LAK on r²SCAN geometries predicts that Si-doped InAlP₂ (P-4m2, 1.4×10²¹ cm⁻³, 12.5% of In sites substituted) (neutral dopants arranged periodically in an ordered alloy, fixed undoped r2SCAN cell, without spin-orbit interaction) (remark: the same calculation in HSE06 missed its lab check; the sampled k-points may miss some valleys) has an optical effective mass (undoped host with as many electrons in jellium) of 0.490 m_e and a unscreened plasma energy (undoped host with as many electrons in jellium) of 1.96 eV.

transition-state theory with Eckart tunneling on PW6B95-D3(BJ)//ωB97X-D3(BJ) predicts that the gas-phase abstraction reaction between Ir(Me-amd)(CO)₂ and CH₃ producing Ir(CH₃NC(CH₃)NCH₂)(CO)₂ plus CH₄ (Me-amd: N,N'-dimethylacetamidinate) (remark: not checked against measurements) has a log10 of the rate constant in cm³ molecule⁻¹ s⁻¹ (100 °C, high-pressure limit) of -15.6, a log10 of the rate constant in cm³ molecule⁻¹ s⁻¹ (200 °C, high-pressure limit) of -15.1, a log10 of the rate constant in cm³ molecule⁻¹ s⁻¹ (300 °C, high-pressure limit) of -14.7 and a log10 of the rate constant in cm³ molecule⁻¹ s⁻¹ (400 °C, high-pressure limit) of -14.5.

PBEsol ΔSCF on r²SCAN+rVV10 geometries predicts that a C atom (bonded to O and 2 C; one of 2 alike) of intact adsorbed 2,2,6,6-tetramethyl-3,5-heptanedione (enol) on amorphous Al₂O₃ bearing 7.2 OH groups per square nanometer (at a coverage of 0.45/nm²) (remark: its lab check passed, but had no case like this; one small patch, and a learned potential made the glass; the surface is metastable, as it has a lower form; less sure, as electrons probably drifted into a level that the hole pulls down) has a core-level C 1s binding energy (from the vacuum level of the adsorbate-free surface, calibrated to one measured line) of 292.54 eV.

r²SCAN predicts that N_O–Cu_Zn in wurtzite zinc oxide (charge 0, Cs symmetry, local vibrational mode: the only one, mainly a stretch of Cu-N) (remark: its lab check passed, but had no case like this; may lie within the host's longitudinal optical band) has an isotope shift of the harmonic wavenumber (¹⁵N in place of ¹⁴N at the defect's N) of -16.6 cm-1.

rev-vdW-DF2 gives an ordered monolayer of the sulfonic acid C6H6O3S (R-SO3H → RSO3* + H*, R = phenyl, H* on a surface anion) on unmodified GaN (101̄0) surface (1-molecule cell, 3.04 molecules/nm²) (remark: this kind of calculation missed its lab check) a monolayer thickness (from the uncoated surface's top atom to the molecules', not counting H) of 5.9 Å.

rev-vdW-DF2 predicts that CH₃C(CH₂)NH₂* on Al/Cu-terminated η2-CuAl(001), Miller indices in the b < c < a setting (remark: this method missed its lab check on binding energies) has a harmonic free energy of adsorption at 10 Pa (200 °C) of -0.54 eV, a harmonic free energy of adsorption at 10 Pa (300 °C) of -0.24 eV and a harmonic free energy of adsorption at 10 Pa (400 °C) of 0.05 eV.

optB88-vdW//rev-vdW-DF2 predicts that the reaction MoH2Cp2* → MoHCp2* + H* on Mo(110) precovered with 6.8 O per nm² (1.75 nm² of surface per periodic cell) (remark: the same calculation in rev-vdW-DF2 missed its lab check on clean surfaces' barriers; an adsorbate's ring lies on the surface, and has nearly left its metal) has an activation barrier from the adsorbed reactant of 0.14 eV.

HISS predicts that Va_Al–Sc_Al in w-aluminum nitride (spin state with total moment 2 μB for defect charge -1 and 1 μB for defect charge -2) (remark: such barriers missed their lab check, and real ones can be far lower) has a Marcus capture barrier (electron capture at charge -1) of 2.20 eV and a Marcus capture barrier (hole capture at charge -2) of 1.11 eV.